Calculated properties

r2SCAN+U predicts that CaFe₃Si₄O₁₂ (C2, No. 5) has a density of 3.80 g/cm^3 and an E_hull (compound itself excluded from the hull) of 7 meV/atom.
hybrid DFT (HSE06) gives CuZn₂InSe₄ (Cm, No. 8) a calculated direct band gap of 1.01 eV.
DFT (r2SCAN) predicts that a Fe₃Co₅(001) slab (Cmmm, No. 65) has a γ_surf of 2.55 J/m2.
r2SCAN+rVV10 predicts that KCdGeAs2 (P-1) has a density of 4.79 g/cm^3, an E_hull (compound itself excluded from the hull) of -23 meV/atom and a cohesion energy of 2.88 eV atom⁻¹.
DFT (r2SCAN) gives Ruddlesden–Popper Sr₄V₃O₁₀ a density of 5.37 g/cm^3, an E_hull (compound itself excluded from the hull) of 0 meV/atom and a cohesion energy of 5.96 eV atom⁻¹.
DFT (PBEsol) gives Bi₅Ir₂O₁₂ (C2/m, No. 12) a modulus of rigidity (G) of 49 GPa and a Young's modulus of 130 GPa.
PBEsol+DMFT at 600 K with a fixed double counting gives Nd₃Ni₂Al₅ (P4/mbm, No. 127) (double counting: fixed, bands: pbesol, kelvin: 600) (remark: 4f levels left out) a magnetic-ion PDOS normalized to the total DOS at the poorer DMFT gap edge (0 when the gap is absent or determined by a wide band) of 0.00 %.
r2SCAN+rVV10 gives SrSnS₃ (Pnma, No. 62) a density of 4.45 g/cm^3, an E_hull (compound itself excluded from the hull) of -23 meV/atom and a cohesion energy of 4.27 eV atom⁻¹.